Simulation summary

rev-vdW-DF2 predicts that a neutral Se vacancy (site 4 of 8) in MoWNb2Se8 (P3m1) (36 atoms per supercell) has an electronic density of states near the Fermi level (within about 0.4 eV) of 0.426 states/eV per atom.

LDA predicts that MnMo4B2Si (Fmmm) (remark: not the ground state) has an electronic density of states near the Fermi level (within about 0.4 eV) of 0.618 states/eV per atom, a DOS spin polarization near EF of 15.05 % and a highest spin magnetic moment among all atomic sites of 2.221 μB.